[r2SCAN + a Boltzmann size-effect model] Nb3B4 (space group Immm), (001) top surface, current along [100], single crystal with fully diffuse surfaces (remark: not checked against measurements; its bulk resistivity comes from a calculation that missed its lab check): film resistivity ρ at t = 5 nm, T = 295 K = 13.6 μΩ·cm, film resistivity ρ at t = 10 nm, T = 295 K = 10.9 μΩ·cm, film resistivity ρ at t = 20 nm, T = 295 K = 9.34 μΩ·cm
[B3LYP-D4/C-PCM] transition state 2 for aqueous-phase rupture of the Si–O bond by H₂O in a Si(OH)2F-OSi(OH)3 cluster representing SiO2, 4 further explicit waters, in pure water, associative path; at this point: H transfer: distance between the central Si and the leaving O = 1.660 Å, magnitude of the imaginary vibrational frequency = 416 cm-1
[LAK on r2SCAN geometries] In-Ga-Zn oxide (amorphous, 4:1:1 metal atomic ratio), H atom (neighbours In at 1.80 Å (which has 5 O), In at 2.22 Å (4 O); nearest O at 2.48 and 2.70 Å; H at 2.28 Å) at an O vacancy holding two H (charge 0; as two H on metals; the missing O was bonded to 4 In; nearest metals In at 2.1 Å, In at 2.2 Å, In at 2.3 Å, In at 2.4 Å and Ga at 3.2 Å) (remark: such values missed their lab check, which had only other elements; a learned potential made the glass): C_Q(²H) = 0.056 MHz, electric-field-gradient (EFG) asymmetry η = 0.24
[DD-PBE0 on HSE06 geometries] zinc blende silicon carbide, vacancy–C defect pair (Va_Si–C_Si), 3C polytype, charge -1, spin 3/2, about Cs symmetry: sum of C atomic spin populations = 2.85 electrons, sum of Si atomic spin populations = 0.15 electrons
[PW6B95-D3(BJ)//ωB97X-D3(BJ)] the gas-phase protolysis Ir(CH3O)2F4 + CH3OH → Ir(CH3O)3F3 + HF (remark: the same calculation in ωB97M-V missed its lab check on activation energies; strong spin-orbit coupling is left out): quartet-path enthalpy barrier at 298 K measured from the separated reactants = 118.8 kJ/mol
[r2SCAN molecular dynamics] aluminum antimonide (space group F-43m, #216), struck Sb lattice atom, bonded to 4 Al, 144-atom cell at 0 K, kicked along [1 0.08 0.09], 55° from pointing at a bonded neighbour, on a line that passes 1.6 Å from the Al atom 4.9 Å ahead, one trajectory after a recoil of 14.3 eV: PKA displacement at t = 79.24 fs = 2.91 Å, PKA displacement at t = 116.91 fs = 3.67 Å, PKA displacement at t = 170.47 fs = 4.07 Å, PKA displacement at t = 258.13 fs = 4.33 Å, PKA displacement at t = 384.74 fs = 4.81 Å, PKA displacement at t = 574.66 fs = 5.35 Å
[LAK on r2SCAN geometries] In-Ga-Zn oxide (amorphous, 1:4:1 metal atomic ratio), O atom (bonded to 1 In, 2 Ga and 1 Zn; 3.27 Å from the defect) at interstitial H (charge -1; as a hydroxyl; nearest metals Zn at 2.4 Å, Ga at 2.4 Å, Ga at 2.4 Å, Ga at 2.5 Å and Ga at 2.7 Å) (remark: such values missed their lab check; a learned potential made the glass; metals trap two of the electrons, and in HSE06 such forms are almost never as stable as charge +1; includes a lasting rearrangement of the glass): oxygen-17 quadrupolar coupling C_Q = -1.67 MHz
[r2SCAN] cobalt monosilicide (space group P213, #198), Br interstitial defect (Br_i), most stable site, Br next to 3 Co and 3 Si, host Co displaced off the lattice sites: Bader charge on Br = -0.71 e, Bader atomic volume of bromine = 15.3 Å3
[PBEsol on r2SCAN geometries] tantalum hemicarbide (space group P-3m1, #164), Pt diffusing by the vacancy mechanism, on Ta's site, paired with a vacancy of Ta (remark: not checked against measurements; activation energies built on it missed their lab check): migration barrier within the (001) plane = 2.92 eV, upper bound on the migration barrier for three-dimensional diffusion = 5.65 eV, peak energy of the highest impurity–vacancy exchange step, measured from the most strongly bound impurity–vacancy pair = 2.02 eV
[r2SCAN] quartz (silica) (space group P3221, #154), Sn–B defect pair (Sn_Si–B_Si), in its lowest form at each charge (remark: not checked against measurements): relaxation volume ΔV_rel of the 0 charge state = 0.3 Å3
[r2SCAN+rVV10] Sr+Mo co-substituted HfO2 with the tetragonal P42/nmc structure (cation-site fractions: 3.12% Sr, 3.12% Mo), stress-free, one quasi-random Hf30SrMoO64 cell (remark: the tetragonal cell is distorted, and is tetragonal only on average): average effective coordination number of Sr = 7.8, mean bond length at Sr sites = 2.428 Å, average effective coordination number of Hf = 6.5, mean bond length at Hf sites = 2.131 Å, average effective coordination number of Mo = 4.0, mean bond length at Mo sites = 1.798 Å
[r2SCAN] amorphous Ga2O3 (a-Ga2O3), O atom (bonded to 4 Ga; 3.47 Å from the defect) at an O vacancy holding one H (charge +1; as H on metal; the missing O was bonded to 3 Ga; nearest metals Ga at 1.9 Å, Ga at 2.2 Å, Ga at 2.6 Å, Ga at 2.7 Å and Ga at 2.9 Å) (remark: not checked against measurements; a learned potential made the glass; without the cell's charged background, about 0.2 eV higher per unit of positive charge; with the core hole its sign may differ): initial-state O 1s binding energy relative to the average for oxygen in the defect-free film = -0.11 eV, O 1s BE shift (initial state only, same atom, defective minus pristine) = 0.00 eV